formula, symmetry, system, theory, result
ordered Sb2S0.5Se1.5Te, R3m, -1% (0001) biaxial strain, r²SCAN+rVV10, hole mass (harmonic mean over directions) 2.209 m_e
CaZnAsI, R-3m, +1.8% [1-100]/[0001] shear strain, LDA, hole mass (harmonic mean over directions) 0.276 m_e; energy relative to the unstrained cell 0.244 meV/atom; shear stress 0.157 GPa